First-principles data

Compound  System  Method  Remark  ⁶⁹Ga isotropic hyperfine coupling constant [MHz]  Gallium-69 principal hyperfine value of least magnitude [MHz]  ⁶⁹Ga hyperfine coupling A_yy (intermediate-magnitude principal value) [MHz]  Principal ⁶⁹Ga hyperfine coupling constant of largest magnitude [MHz]
amorphous Ga2O3  Ga atom (neighbours O at 1.86, 1.87, 1.88 and 1.89 Å; nearest metal Ga at 3.12 Å; 2.38 Å from the defect) at interstitial H (charge 0; as unbonded H; nearest metals Ga at 2.4 Å, Ga at 2.7 Å, Ga at 2.8 Å, Ga at 2.9 Å and Ga at 3.0 Å)  HSE06 on r2SCAN geometries  a learned potential made the glass; this method's Ga and In couplings were 30 to 70% too small in two measured radicals; the isotropic part lacks core polarization; this form is never the stable one in HSE06  -52.7  -47.5  -55.1  -55.4